DFT results

formula; space group; method; CBM effective mass [m_e]
YTaO4; P21; PBE; 1.41